Compound  Space group  Case  Theory  Result
LaMoN3  P21/m  +2% biaxial strain in the (001) plane  r²SCAN  E_strain 7.814 meV/atom; ⟨σ∥⟩ (tension positive) 3.800 GPa
Ir5CuAl4  P4/mmm, no. 123  -0.5% biaxial strain in the (001) plane  MACE-MPA-0 (machine-learned potential)  E_strain 0.740 meV/atom; ⟨σ∥⟩ (tension positive) -1.746 GPa
Lu3AlO6  Cmc21, no. 36  +1.2% biaxial strain in the (100) plane  r²SCAN  E_strain 3.216 meV/atom; ⟨σ∥⟩ (tension positive) 4.106 GPa
Bi2Sb2SeTe5  Cm, no. 8  +4.5% shear strain between [100] and [010]  PET-MAD-S 1.6+D3(BJ) (machine-learned potential)  E_strain 4.557 meV/atom; τ_shear 0.985 GPa
CaRuPb2O6  R-3, no. 148  +4.5% uniaxial strain along [1-100]  PET-OMat-S (machine-learned potential)  E_strain 2.211 meV/atom; uniaxial stress (tension positive) 2.475 GPa
hexagonal La2O2S  -  +1.5% biaxial strain in the (0001) plane  optB86b-vdW  E_strain 4.669 meV/atom; ⟨σ∥⟩ (tension positive) 2.590 GPa
CaAt2  P-3m1, no. 164  +2% biaxial strain in the (0001) plane  PET-MAD-S 1.6+D3(BJ) (machine-learned potential)  E_strain 2.507 meV/atom; ⟨σ∥⟩ (tension positive) 0.459 GPa
CuAg3V4O12  Immm  -3% biaxial strain in the (001) plane  CHGNet 0.3.0 (machine-learned potential)  E_strain 21.53 meV/atom; ⟨σ∥⟩ (tension positive) -7.993 GPa